Computed values

Task: estimate the r²SCAN+rVV10 result for the reaction O-Sc(C5H5)2* + O3 → O-Sc(C5H5)(C5H5O3)* (oxidant's insertion; following O-H* + ScCp3 → O-Sc(C5H5)2* + CpH; the grafted Sc is bonded to one O and one OH of the surface) on α-cristobalite SiO2(101) with 4.9 single silanols per nm² (1.63 nm² cell).
Answer: zero-point correction to the activation barrier (from the adsorbed state) 0.00 eV, zero-point correction to the transition-state energy (relative to the separated reactants) 0.05 eV, zero-point correction to the adsorption energy before reaction 0.05 eV and zero-point correction to the reaction energy (from the separated reactants to the product) 0.12 eV

Q: What does r²SCAN+rVV10 give for the etch step *AsH + HF(g) → F (on 1 Ga) + *AsH-H (HF splitting its H-F bond; once the site has reacted with 1 HF) on clean (110) facet of GaAs (cell area 1.35 nm²)?
A: The zero-point correction to the activation barrier (from the adsorbed state) is -0.10 eV, the zero-point correction to the transition-state energy (relative to the separated reactants) is -0.07 eV, the zero-point correction to the adsorption energy before reaction is 0.03 eV and the zero-point correction to the reaction energy (from the separated reactants to the product) is -0.01 eV.

Q: What does r²SCAN+rVV10 give for the reaction Al(CH3)3(g) → Al(CH3)2* + CH3* (dissociative adsorption; Al(CH3)2 goes to the Si rest atom and CH3 to the Si adatom) at an adatom and the nearest rest atom (bare Si and bare Si) on clean Si(111)-2×2 with adatoms (1.54 nm² cell)?
A: The zero-point correction to the activation barrier (from the adsorbed state) is -0.01 eV, the zero-point correction to the transition-state energy (relative to the separated reactants) is 0.00 eV, the zero-point correction to the adsorption energy before reaction is 0.01 eV and the zero-point correction to the reaction energy (from the separated reactants to the product) is 0.07 eV.

Q: What does r²SCAN+rVV10 give for the reaction N-W(NtBu)2(NMe2)* + N2H4 → N-W(NtBu)2(NHNH2)* + HNMe2 (co-reactant's ligand exchange; following N-H* + W(NtBu)2(NMe2)2 → N-W(NtBu)2(NMe2)* + HNMe2; the grafted W is bonded to one NH of the surface) on β-Si3N4(0001) with 6.0 NH2 and 6.0 NH per nm² (1.50 nm² cell)?
A: The zero-point correction to the activation barrier (from the adsorbed state) is -0.13 eV, the zero-point correction to the transition-state energy (relative to the separated reactants) is -0.11 eV, the zero-point correction to the adsorption energy before reaction is 0.01 eV and the zero-point correction to the reaction energy (from the separated reactants to the separated products) is 0.02 eV.